First-principles data

Compound  Symmetry  Functional  per cent change in a-axis length for a unit-cell volume change of 1 per cent  Percent change in lattice parameter b per 1% change in volume  Percentage change in lattice constant c for a volume change of 1%
Al₂Ag₂Te₃S  C2  r²SCAN+rVV10  0.33  0.22  0.39